Sb2SeTe2, As(Se) defect in a sheet, under +1.2% of biaxial strain in its plane, 1 in 7 by DFT-HSE06 (remark: doubtful) -> net spin moment of the cell 1 μB
kyanite (Al2SiO5) [P-1, No. 2], Cd(Al) defect (site 3 of 4), 1 in 8 by PBEsol+D3 -> net spin moment of the cell 0.998 μB, largest spin moment on one atom 0.220 μB